* AuO in P21/c, (110) surface, 14.0 Å film: DFT-HSE06 ionization potential 6.8 eV
* YIrPtSi2 in P4/nmm: OFR2 (remark: doubtful: it includes the strain energy of another functional's geometry) formation energy -1.1 eV/atom
* MgMn2Cl6 in C2/m, neutral Cl vacancy (next to 3 Mn), 36-atom cell, from the pure elements: r2SCAN+rVV10 (remark: not the ground state) formation energy 4.1 eV
* Ba2Lu2O5 in P4/mmm, Cl substituting for O (6-fold site), 1 in 20: DFT-r2SCAN lattice constant a 4.330 Å, lattice constant c 8.491 Å, mean distance from the doped site to its 2 nearest neighbours 2.491 Å, change in volume per atom 3.024 %
* AlRu₄Ta₂Ti in R3̄m, #166, (112̄0) facet, 8.7 Å thick: PET-MAD-S 1.6 (machine-learned potential) surface energy 2.6 J/m2
* Al₄CO₄ in Cmc2₁, #36, Au_Al center (site 3 of 3), on 1 of 24 sublattice sites: DFT-HSE06 theoretical widest gap near the Fermi level 3.067 eV, theoretical gap between filled and empty levels 1.713 eV
* Al₇AsP₆ in Imm2, #44, V_P× center (site 1 of 3), periodic cell with 28 atoms: DFT (LDA) (remark: doubtful) net spin moment of the cell 0.331 μB, largest spin moment on one atom 0.070 μB
* Ti5C4O in Immm, (001) surface, 7.6 Å film: DFT-r2SCAN density of states within about 0.2 eV of the Fermi level 0.236 states/eV per atom